trigonal Tl2PdF6 (space group P-3m1); r²SCAN; ∂Eg/∂p: -86.8 meV/GPa; calculated bandgap volume deformation potential αV: 2.74 eV; calculated slope of the minimum direct gap vs. ln(V/V0): 2.72 eV; bulk modulus: 31.6 GPa
Mg3AgAu (space group Pm-3m); r²SCAN; real part ε1 of the complex permittivity for 633 nm light: -26; imaginary part of the relative permittivity at 633 nm: 10
tetragonal K2VBr2Cl4 (space group I4/m); r²SCAN+U+rVV10 shifted to the HSE06 gap; no(589 nm): 2.14; n (E ∥ c, λ = 589 nm): 2.18
ZnGa4Sn (space group P6/mmm); r²SCAN; atomic volume: 20 Å³/atom